formula  case  theory  d<sub>NN</sub>(Sc–O) at q = 0 [Å]  displacement of Sc from the lattice site in charge state 0 [Å]
monoclinic hafnium oxide  substitutional Sc on the Hf site (Sc<sub>Hf</sub>)  r2SCAN meta-GGA  2.06  0.12